Simulation summary

Within LAK, GeO$_8$Si$_2$Sn in Cmm2, #35 ((001)-plane biaxial strain: -3%) is found to have a directionally averaged hole effective mass (harmonic mean) of 1.375 m0, an E$_{strained}$ − E$_{unstrained}$ of 26.14 meV per atom and a direction-averaged in-plane stress σ$_{ip}$ (positive for tension) of -15.44 GPa. Li2CaTa2O7 in I4/mmm was studied in LAK, where its directionally averaged hole effective mass (harmonic mean) equals 1.635 m0. Within optB86b-vdW, cubic perovskite barium titanium oxide ((001)-plane biaxial strain: +1.5%) (remark: doubtful) is found to have a directionally averaged hole effective mass (harmonic mean) of 1.143 m0. I$_4$PbZn in P3m1, #156 was studied in GGA-PBEsol, where its directionally averaged hole effective mass (harmonic mean) equals 0.777 m0. N$_2$OTi$_2$ in Cmc2$_1$, #36 ((100)-plane biaxial strain: -2%) was studied in r²SCAN (remark: doubtful), where its directionally averaged hole effective mass (harmonic mean) equals 2.188 m0. Ba$_2$O$_9$SrTi$_3$ in Amm2, #38 ((001)-plane biaxial strain: -1.6%) was studied in GGA-PBEsol (remark: doubtful), where its directionally averaged hole effective mass (harmonic mean) equals 1.216 m0. Within GGA-PBE, SrPbAl4Te8 in P422 (remark: doubtful) is found to have a directionally averaged hole effective mass (harmonic mean) of 0.621 m0. elpasolite dipotassium sodium hexafluoroaluminate was studied in GGA-PBEsol (remark: doubtful), where its directionally averaged hole effective mass (harmonic mean) equals 3.760 m0. MoS$_4$W in P$\bar{6}$m2, #187 was studied in PBE+D3(BJ), where its directionally averaged hole effective mass (harmonic mean) equals 0.675 m0. GaIn$_3$N$_6$Sc$_2$ in Cm, #8 ((001)-plane biaxial strain: -1.2%) was studied in GGA-PBEsol (remark: doubtful), where its directionally averaged hole effective mass (harmonic mean) equals 0.876 m0. Cu$_2$GaInO$_4$ in P2/m, #10 was studied in GGA-PBE (remark: doubtful), where its directionally averaged hole effective mass (harmonic mean) equals 1.179 m0. Within GGA-PBEsol, Ge$_3$N$_8$Si$_3$ in P$\bar{6}$, #174 (remark: doubtful) is found to have a directionally averaged hole effective mass (harmonic mean) of 4.249 m0. Ag$_2$CMg$_2$S in P4mm, #99 was studied in GGA-PBEsol, where its directionally averaged hole effective mass (harmonic mean) equals 0.274 m0. C$_6$Si$_5$Sn in Cm, #8 ((001)-plane biaxial strain: -1.2%) was studied in GGA-PBEsol, where its directionally averaged hole effective mass (harmonic mean) equals 0.744 m0, its E$_{strained}$ − E$_{unstrained}$ equals 4.801 meV per atom and its direction-averaged in-plane stress σ$_{ip}$ (positive for tension) equals -5.639 GPa. C$_3$Si$_2$Sn in I$\bar{4}$m2, #119 ((001) biaxial strain, ε$_∥$ = +2.4%, ε$_⊥$ = 0) was studied in SCAN, where its directionally averaged hole effective mass (harmonic mean) equals 0.407 m0, its E$_{strained}$ − E$_{unstrained}$ equals 18.75 meV per atom and its direction-averaged in-plane stress σ$_{ip}$ (positive for tension) equals 9.928 GPa. An atomically thin sheet of indium monoselenide (InSe) (biaxial strain ε$_∥$ = +1.5%) was studied in PW91, where its directionally averaged hole effective mass (harmonic mean) equals 3.784 m0. Within GGA-PBE, Al$_3$As$_2$P in Imm2, #44 (ε_[010] = -1.5%, uniaxial) is found to have a directionally averaged hole effective mass (harmonic mean) of 0.270 m0, an E$_{strained}$ − E$_{unstrained}$ of 1.737 meV per atom and a uniaxial stress (tension positive) of -1.667 GPa. Within GGA-PBE, Ge5SSeTe3 in Cm, No. 8 (+1% uniaxial strain parallel to [010]) (remark: doubtful) is found to have a directionally averaged hole effective mass (harmonic mean) of 0.193 m0. MgO$_2$Sn in Imma, #74 (ε_[010] = -3.6%, uniaxial) was studied in LAK (remark: doubtful), where its directionally averaged hole effective mass (harmonic mean) equals 0.862 m0. Within PW91, β-germanium(IV) nitride (remark: doubtful) is found to have a directionally averaged hole effective mass (harmonic mean) of 6.748 m0. Within MS2, NbFeSb in F-43m is found to have a directionally averaged hole effective mass (harmonic mean) of 0.926 m0. MoSe$_2$Te$_2$W in P3m1, #156 was studied in PBE+D3(BJ), where its directionally averaged hole effective mass (harmonic mean) equals 1.035 m0. STe$_3$Zn$_4$ in Cc, #9 (ordered P1 structure with 42% unlike-atom pairs) was studied in PW91, where its directionally averaged hole effective mass (harmonic mean) equals 0.225 m0, its Hill-averaged shear modulus G$_H$ equals 21.25 GPa, its Hill-averaged Young's modulus equals 55.54 GPa, its largest normal-mode wavenumber at the simulation cell's Brillouin-zone center equals 261.1 cm-1, its energy difference ΔE with respect to the Cm ordered configuration equals -4.347 meV per atom and its VRH Poisson's ratio equals 0.307. An atomically thin sheet of PtS$_2$Se$_2$Sn was studied in GGA-PBE, where its directionally averaged hole effective mass (harmonic mean) equals 0.421 m0.